hydroxyl-covered monoclinic HfO2(-111) with OH densities of 2.3 nm⁻² (terminal) and 2.3 nm⁻² (bridging), Hf atom (in C3H9HfO3; bonded to 3 O, and to 2 O of the surface) of the adsorbed product of the step O-H* + Hf(OMe)4 → O-Hf(OMe)3* + MeOH, adsorbed at a surface density of 0.76 × 10¹⁴ per cm² by r2SCAN ΔSCF on r2SCAN+rVV10 geometries (remark: its lab check passed, but had no case like this; the product may have lower forms; less sure for a transition metal in a compound) => Hf 4f7/2 CLS relative to the substrate component -0.01 eV, initial-state term of ΔEB(Hf 4f7/2) relative to the substrate line -0.37 eV, final-state contribution to the Hf 4f7/2 core-level shift relative to the substrate peak 0.36 eV